Simulation summary

Crystal & Symmetry & System & Functional & Remark & Result \\
\hline
CsBaIrH6 & F-43m & - & HSE06 & - & volume 16.3 Å³/atom \\
CaHgO$_2$ & No. 12 & - & MACE-MPA-0+D3(BJ) (machine-learned potential) & - & shear modulus (Hill average) 14.32 GPa; Young's modulus (Hill average) 40.30 GPa; Poisson's ratio (Hill average) 0.407; longitudinal speed of sound in a polycrystal 3.758 km/s; transverse speed of sound in a polycrystal 1.485 km/s; elastic Debye temperature 193.2 K \\
P & - & O substituting for P in a sheet, 1 in 48 & EV93 & doubtful & work function 4.47 eV \\
Ga$_3$Al$_5$As$_8$ & No. 8 & neutral As on the Ga site (site 2 of 2), 64-atom supercell & DD-PBE0+SOC & - & calculated gap between filled and empty levels 0.896 eV \\
Na$_3$CuHg$_2$Ge$_2$S$_8$ & No. 5 & - & TASK & doubtful & hole mass (harmonic mean over directions) 1.303 m_e \\
Ca$_5$Au$_2$Sn & No. 69 & neutral Sn on the Ca site (site 1 of 3), supercell size: 32 atoms, reference: pure elements & PBEsol & - & formation energy -0.11 eV \\
Pd$_2$AgCu$_5$ & No. 139 & neutral Ag on the Cu site (next to 2 Ag, 6 Cu and 4 Pd), supercell size: 32 atoms, reference: pure elements & r2SCAN & - & formation energy 0.33 eV \\
Co$_5$CuAl$_6$ & No. 65 & Mn-for-Co substitution (site 3 of 3), 10% Mn-doped & r2SCAN & doubtful & net spin moment of the cell 7.975 μB \\